ordered GaAs$_{0.25}$P$_{0.25}$Sb$_{0.5}$ [C2/m], (1+1) SL; DFT-PBEsol; density 6.435 g/cm³; mean distance to the nearest neighbour 2.653 Å; lattice constant a 6.462 Å; lattice constant b 3.737 Å; lattice constant c 13.59 Å; β of the conventional cell 98.92 °
Ta$_2$NiRh [Pmm2], (1+1) SL; DFT-PBEsol; formation energy -0.29 eV/atom
LiCuGeSe$_3$ [P1], (1+1) SL; PET-OMAD-S (machine-learned potential); formation energy -0.49 eV/atom
Ag$_2$AsPSe$_2$ [P2$_1$/m], (1+1) SL; TASK; theoretical band gap 0.00 eV